Computed values

| formula | symmetry | case | theory | average frequency-normalised phonon broadening at 300 K at the r2SCAN+U level [%] | relative contribution of phonon coherences to the lattice thermal conductivity at 300 K (BTE, r2SCAN+U) [%] |
|---|---|---|---|---|---|
| NaMoO2 | R-3m, rhombohedral | temperature: 300 | Boltzmann equation in r2SCAN+U | 1.3 | 0.99 |